Simulation summary

formula  symmetry  functional  remark  formation energy [eV/atom]
Sc2Rh4TlAl  P4/mmm  rSCAN  doubtful: it includes the strain energy of another functional's geometry  -0.89